ThSrN2 (space group R-3m, rhombohedral)
functional: r2SCAN
ρ: 7.89 g/cc
formation energy with respect to competing phases: -179 meV/atom
E_coh per atom: 5.86 eV atom⁻¹